Computed values

With transition-state theory with Eckart tunneling on r²SCAN-D4//ωB97X-D3(BJ), we obtain for the gas-phase protolysis Si(CH3)3(N(CH3)2) + HI → SiI(CH3)2(N(CH3)2) + CH4 (remark: the same calculation in ωB97M-V missed its lab check on rates) a base-10 logarithm of the limiting high-pressure rate constant k_∞ in cm³ molecule⁻¹ s⁻¹ at 100 °C of -27.0, a base-10 logarithm of the limiting high-pressure rate constant k_∞ in cm³ molecule⁻¹ s⁻¹ at 200 °C of -24.3, a base-10 logarithm of the limiting high-pressure rate constant k_∞ in cm³ molecule⁻¹ s⁻¹ at 300 °C of -22.5 and a base-10 logarithm of the limiting high-pressure rate constant k_∞ in cm³ molecule⁻¹ s⁻¹ at 400 °C of -21.2.

Calculations on the formation of CH3COOH and Ge(OH)2(GeH3)(OGeH3) from CH3C(O)OOH and Ge(OH)2(GeH3)2 in aqueous solution (undissociated molecules at 1 mol/L in pure water, no explicit solvent) with PBE0-D3(BJ)/SMD//B3LYP-D4 (remark: checked against only a few measurements) yield a reaction free energy at 25 °C of -363.2 kJ/mol.

Calculations on the gas-phase reaction Hf(NMe2)3(OH) → Hf(NMe2)2(OH) + NMe2 with PBE0-D3(BJ) (remark: not checked against measurements) yield a DH_298 (bond dissociation enthalpy) of 369.5 kJ/mol and a reaction entropy change at 298 K, 1 bar of 184 J/(mol K).

With rev-vdW-DF2 + harmonic transition-state theory, we obtain for N diffusion toward the bulk at the Ir(100) surface (1.7 N atoms/nm², from its most stable site on the surface to that up to 2.15 Å deep) (remark: the real surface reconstructs, unlike this one; rough, as the saddle is mainly a motion of other atoms) a log10 k (k in s⁻¹) at 200 °C of -14.6, a log10 k (k in s⁻¹) at 300 °C of -9.9 and a log10 k (k in s⁻¹) at 400 °C of -6.6.

Calculations on the first transition state in the aqueous cleavage of the B-O bond of B(OH)F-OSi(OH)3 (a cluster model of borosilicate glass) by water (helped by H3PO4) (3 further explicit waters, etchant at 1 mol/L, associative path; at this point: B-O forms) with ωB97M-V/SMD//B3LYP-D4 yield a Wiberg bond order (WBO) of the boron–oxygen bond to the leaving group of 0.92, an IAO charge on the central B atom of 0.99 e, an IAO charge on the leaving O of -0.88 e and a B-O Wiberg bond order (forming bond) of 0.28.

With LDA, we obtain for w-AlN:Sc with Sc at 41.7% of cation sites, located in every other (0001) cation plane (stress-free, Al28Sc20N48 cell, single domain) a d33 of 27.1 pm/V, a d31 of -10.3 pm/V, a d15 of -3.7 pm/V and a d33,f piezo coefficient of a clamped thin film (c-axis direction) of 11.93 pm/V.

With transition-state theory on rev-vdW-DF2//r²SCAN+rVV10, we obtain for the etch step *NbF3 + *F → NbF4(g) (the Nb is an adatom, and takes F from the terrace) on Nb(110) + 0.8 F nm⁻² (terrace) (1.23 nm² cell) (remark: not checked against measurements; a higher saddle may lie on the way; the products lie above the transition state) a log10 of the barrier-crossing rate constant in s⁻¹ at 25 °C of 4.4, a log10 of the barrier-crossing rate constant in s⁻¹ at 250 °C of 8.4 and a log10 of the barrier-crossing rate constant in s⁻¹ at 600 °C of 10.5.

Calculations on the splitting of adsorbed TiF into titanium and fluorine adatoms on the aluminum-terminated (110) face of gamma-phase TiAl with harmonic transition-state theory on r²SCAN+rVV10//rev-vdW-DF2 (remark: the same calculation in rev-vdW-DF2 missed its lab check on barriers; the energy of spin polarization is rev-vdW-DF2's; the slab's lower magnetic state isn't used) yield a log10(k_f/s⁻¹) at 200 °C of -0.5, a log10(k_f/s⁻¹) at 300 °C of 1.7, a log10(k_f/s⁻¹) at 400 °C of 3.3 and a log10 of the reverse reaction rate per site in s⁻¹ at unit coverages and 300 °C of 10.0.

With LAK ΔSCF on r²SCAN geometries, we obtain for an O atom (of a hydroxyl; neighbours In at 2.13 Å (which has 6 O), In at 2.15 Å (4 O), In at 2.31 Å (5 O); H at 0.992 Å; 0.99 Å from the defect) at interstitial H (charge -1; as a hydroxyl; nearest metals Ga at 2.4 Å, In at 2.4 Å, In at 2.7 Å, Ga at 2.9 Å and In at 2.9 Å) in amorphous In-Ga-Zn oxide (In:Ga:Zn = 5:1:3) (remark: a learned potential made the glass; the structure isn't a minimum in HSE06; metals trap two of the electrons, and in HSE06 such forms are almost never as stable as charge +1; includes a lasting rearrangement of the glass; without the cell's charged background, about 0.2 eV higher per unit of positive charge) a core-electron binding energy shift ΔCEBE of O 1s from the O mean in the defect-free film of 1.73 eV.

With r²SCAN+rVV10, we obtain for a lone copper (Cu) atom on free-standing pristine graphene, lattice stretched 6% in both in-plane directions (where it lands) (remark: the spin state depends on the k-mesh) a site-projected moment of Cu (Hirshfeld scheme) of 0.66 μ_B and a total magnetisation of 0.99 μ_B.

With r²SCAN with HSE06 band edges, we obtain for a W substitutional on Sc in ScAl7N8 in Cm (an ordered alloy) a zero-phonon energy for electron capture at a centre of charge +2 of 2.73 eV, an E_rel (e⁻ capture at q = +2) of 0.67 eV, a ⟨ħω⟩ (e⁻ capture, initial q = +2) of 93 meV, a lower bound on the Huang–Rhys factor S for electron capture in charge state +2 of 7.2, a configuration-coordinate crossing-point barrier for electron capture by the +2 charge state of 1.58 eV and a luminescence band width at room temperature for capture of an electron by the defect with charge +2 of 0.61 eV.

Calculations on the reaction Ru(EtCp)* + O* → Ru(cyclo[C(CHCH3)CHCHCHCH])* + OH* on Ru(10-11) with RPBE//rev-vdW-DF2 (remark: this method puts whole depositions too far uphill) yield a reaction energy at infinite separation of the adsorbed species of 0.75 eV.

With r²SCAN molecular dynamics, we obtain for the recoil ejection of Cl from the surface of initially bare Si(100), with buckled dimers (p(2×2)), then modified (added HCl: 5.1 per nm²) (kick along the outward normal to the Cl atom, which has 1 Cl-Si bond to the surface and is outermost, 1.18 nm² cell at 0 K) (remark: this method missed its lab check on differences between elements' cohesive energies; the fragment may still share charge with the slab where its flight was stopped) a threshold recoil energy of 5.10 eV and a ratio of threshold recoil energy to frozen-atom removal energy of 1.22.

With r²SCAN + SOC, we obtain for D024 ZrPt3 (r2SCAN structure) a G/A (ballistic) across (0001) of 0.147 ×10¹⁵ S/m², a G/A (ballistic) across (10-10) of 0.0869 ×10¹⁵ S/m², a G/A (ballistic) across (11-20) of 0.0872 ×10¹⁵ S/m² and a G/A (ballistic) across (10-11) of 0.103 ×10¹⁵ S/m².

Calculations on a free-standing (101) slab of polar orthorhombic (Pca21) ZrO2 with 8 cation layers (polar axis c, with 1 H2O taken up on each face per 37 Å² cell) with LDA on r²SCAN+rVV10 geometries (remark: not checked against measurements; it may have no barrier to the lower form; sensitive to the arrangement of H; only metastable) yield a vacuum level offset ΔE_vac (positive polar face minus negative polar face) of -1.88 eV.

Calculations on a Zn atom (bonded to 4 O at 1.90 to 2.13 Å) in low-density non-crystalline InGaZnO4 (mass density 5.24 g/cm³) (defect-free, quenched sample 6) with HSE06 on r²SCAN geometries (remark: such values missed their lab check; a learned potential made the glass) yield a ⁶⁷Zn quadrupole coupling constant (C_Q) of 27.0 MHz.

With r²SCAN-D4//ωB97X-D3(BJ), we obtain for the gas-phase dissociative electron attachment e⁻ + PhNMe2 → Ph⁻ + NMe2 (parent molecule: N,N-dimethylaniline) (remark: not checked against measurements) a thermodynamic threshold energy at 0 K of 2.80 eV.

Calculations on the reaction Hf(NMe2)4 → Hf(NMe2)3* + NMe2* (Hf(NMe2)4 = tetrakis(dimethylamido)hafnium) at a full inhibitor layer of pyridine (bound by pyridine → C5H4N* + ½ H2; 4.7 per nm²) on bare W(110) (1.48 nm² cell, gas at 10 Pa) with transition-state theory on optB88-vdW//r²SCAN+rVV10 (remark: not checked against measurements; a higher saddle may lie on the way; an unconfirmed saddle; the inhibitors move aside, over an unknown barrier; the product can fall back, so it assumes a further step that takes 1 s; with estimated vibrations) yield a log10 of the net rate per site in s⁻¹ at 150 °C, for this reaction in the absence of competing ones of -37.6, a log10 of the net rate per site in s⁻¹ at 250 °C, for this reaction in the absence of competing ones of -33.2 and a log10 of the net rate per site in s⁻¹ at 350 °C, for this reaction in the absence of competing ones of -31.0.

With PBEsol ΔSCF on r²SCAN geometries, we obtain for an O atom (bonded to 2 Si at 1.60 to 1.63 Å with an angle of 148°; 4.4 Å into the amorphous SiO2 from the electrode's outer plane) in a stack of metal-insulator-metal stack of amorphous HfO2 and amorphous SiO2 with TiN(001) electrodes (oxygen excess of 1.7 nm⁻²) (remark: atoms' shifts narrowly missed their lab check; one small model of the interface; the shift's zero is unsure by a few tenths of an eV; includes this model's interface dipole) an O 1s CLS vs. mean BE in a-HfO2 at 3–5.5 Å from the metal of 1.78 eV, an initial-state contribution to the O 1s core-level shift relative to the mean line in the amorphous HfO2 at 3 to 5.5 Å from the metal of 0.21 eV and a final-state contribution to the O 1s core-level shift relative to the mean line in amorphous HfO2 3 to 5.5 Å from the metal of 1.57 eV.

With r²SCAN+rVV10, we obtain for a surface Al atom (bonded to 5 O, and to F of the adsorbate; 1.3 Å below the adsorbate-free surface's top heavy atom) beside reacted PF5 (split into F4HOP (with OH from the slab, with no bond to the surface) and F (on Al)) on hydroxylated α-Al2O3(0001) (15.3 bridging OH/nm²) (coverage 0.73 per nm²) (remark: other products may be lower) a shortest Al-O bond distance of 1.86 Å, a longest Al–O bond of 1.97 Å and a substrate–adsorbate bond distance d(Al–F) of 1.91 Å.

With rev-vdW-DF2//r²SCAN+rVV10, we obtain for the etch step *NiF + *F → NiF2(g) (the Ni is an adatom, and takes F from the terrace) on NiAl(110) with 9.7 F per nm² on its terrace (0.92 nm² cell) (remark: not checked against measurements; other bonds change too; the open-shell product is less sure) a net reaction energy after product desorption of 3.16 eV and a negative of the adsorption energy of the gaseous product in its most stable adsorbed form found of 3.14 eV.

With PBEsol, we obtain for NaTaO3 perovskite (stress-free, space group Pnma, pseudocubic axes a ≤ b ≤ c, single domain at 0 K and fixed strain) (remark: the same calculation in r2SCAN+rVV10 missed its lab check; the soft mode is very sensitive to the pseudopotentials) an ε_r along b between E = −1 and +1 MV/cm of 135, a b-axis polarisation at 1 MV/cm relative to zero field of 11.86 μC/cm2 and an ESD at 1 MV/cm along b of 5.26 J/cm³.

With HSE06-D3(BJ)//r²SCAN+rVV10, we obtain for the reaction Ge-H* + BuSH → Ge-SBu* + H2 (BuSH = butanethiol) on Si0.5Ge0.5(100)-(2×1) with the dangling bond of each dimer atom saturated by one H (1.22 nm² cell) (remark: not checked against measurements; one random arrangement of the alloy) a ΔE, separated reactants → adsorbed products of -0.69 eV, an E(separated products) − E(separated reactants) of -0.63 eV and an energy of desorption of the volatile product of 0.05 eV.

With ωB97X-D3(BJ), we obtain for the transition state of the gas-phase reaction Ru(tmm)(CO)2 + Si(OH)(NH2)3 → RuH(OSi(NH2)3)(tmm)(CO)2 (triplet path; second reactant: a molecular model of a silanol on nitride; surface modeled: silicon nitride; tmm: trimethylenemethane) an absolute value of the imaginary frequency of 1069 cm-1, a Ru–N distance for the extra bond between the two reactants of 2.19 Å, a Mayer bond order (MBO) of the additional Ru–N bond linking the reactants of 0.37, a Σq_Hirshfeld (atoms of reactant 1) of 0.04 e and a sum of atomic spin populations over the first reactant of 1.53.

Calculations on diffusion of the Al vacancy along the coincidence interface of RuAl(110) with Ti-terminated TiN(111) (matched at 13:21 surface cells, rotated by 11.3°, TiN strained by 1.7% and -1.2%) with RPBE (remark: the same calculation in r2SCAN missed its lab check; an idealized interface; not relaxed in its magnetic state) yield a point-defect segregation energy from bulk RuAl (negative if exothermic) of -0.91 eV.

Calculations on the reaction [CH3O3S]* + MoCl5 → Cl* + [CH3O3S]MoCl4* at a full inhibitor layer of methanesulfonic acid (bound by MeSO3H → CH3SO3* + ½ H2; 5.9 per nm²), less one molecule per cell, on clean Mo(110) surface (1.54 nm² cell, gas at 10 Pa) with transition-state theory on rev-vdW-DF2//r²SCAN+rVV10 (remark: not checked against measurements; each molecule is taken to wait as the bound ion; from a constrained structure, not a true saddle; the adsorbed precursor is ionized, so this holds only at about one per cell; the reference layer relaxed to a lower form; the top may be a constrained point on the way into the layer; with estimated vibrations) yield an Arrhenius activation energy of the reaction from the adsorbed state at 400 °C of 1.94 eV, a log10 of the rate constant from the adsorbed state in s⁻¹ at 400 °C of -2.6 and a log10(r_fwd / s⁻¹) per site at 400 °C, reverse reaction neglected of -2.6.

With CCSD(T)//ωB97X-D3(BJ), we obtain for Ir⁻ formation via the gas-phase ion-pair process Ir(C2H4) + e → Ir⁻ + C2H4⁺ + e (remark: not checked against measurements) a thermodynamic threshold energy at 0 K of 10.85 eV.

With DD-RSH-CAM, we obtain for a Si substitutional on N in w-InN (remark: this charge state isn't settled) a nearest-neighbour distance d_NN of Si (neighbour: N), charge +5 of 1.70 Å, a Si off-site displacement, q = +5 of 2.68 Å, a nearest-neighbour distance d_NN of Si (neighbour: N), charge +4 of 1.74 Å and a Si off-site displacement, q = +4 of 3.08 Å.

Calculations on the reaction Al(acac)I* → Al(acac)* + I* on Al-terminated θ-CuAl2(001) (acac: acetylacetonate) with harmonic transition-state theory on r²SCAN+rVV10//rev-vdW-DF2 (remark: the same calculation in rev-vdW-DF2 missed its lab check on barriers; the surface itself rearranges) yield a log10(k_f/s⁻¹) at 200 °C of 6.0, a log10(k_f/s⁻¹) at 300 °C of 7.2, a log10(k_f/s⁻¹) at 400 °C of 8.1 and a log10 of the reverse reaction rate per site in s⁻¹ at unit coverages and 300 °C of 12.2.

With ωB97M-V/SMD//B3LYP-D4 with no outer waters, we obtain for the aqueous conversion of [ZnBr(H2O)5]⁺ (octahedral, singlet) to [ZnBr(H2O)3]⁺ (tetrahedral, singlet) (balanced by liquid water) (remark: not checked against measurements) a ΔG° at 25 °C of 1.5 kJ/mol.

With RPBE on rescaled r²SCAN geometries, we obtain for an additional F atom in a-Ta4N5 (in one cell, at the highest saddle of the easiest endless path, with nearby atoms Ta 2.18, Ta 2.21, N 2.29, N 2.42, N 2.43 Å away, without zero-point energy) (remark: not checked against measurements; for H in metallic glasses such barriers are mostly above the measured ones; a learned potential made the glass) an energy barrier to permeation per permeating atom measured from gas-phase F2 of -0.57 eV.

With r²SCAN+rVV10 on rescaled r²SCAN geometries, we obtain for B bound to the Ru vacancy in RuAl in Pm-3m (B next to 7 Ru and 1 Al, one Al atom moved from its own site to a site of Ru, including the vacancy's formation, B taken from α-rhombohedral B, removed Ru referred to the pure element) (remark: not checked against measurements) a solution energy without ZPE correction of 1.82 eV.